* amorphous HfO2 with 6.7 OH per nm², carrying the product of O-H* + Ru(C6H6)(chd) → O-Ru(C6H6)(chd·H)*, H2 adsorbed, 1.19 nm² cell, gas at 10 Pa: transition-state theory on rev-vdW-DF2//r2SCAN+rVV10 (remark: not checked against measurements; one patch of a glass that a learned potential made) log10 of the equilibrium fractional coverage by the intact molecule, ignoring reactions (250 °C) -7.2
* TiN(100) (clean surface), trihydrido(trimethylamine)aluminium adsorbed on a full inhibitor layer of butanethiol (bound by BuSH → C4H9S* + ½ H2; 5.6 per nm²), surface cell area 1.78 nm², p = 10 Pa: transition-state theory on rev-vdW-DF2//r2SCAN+rVV10 (remark: not checked against measurements; the reference layer relaxed to a lower form; with estimated vibrations) log10 of the equilibrium fractional coverage by the intact molecule, ignoring reactions (250 °C) -10.6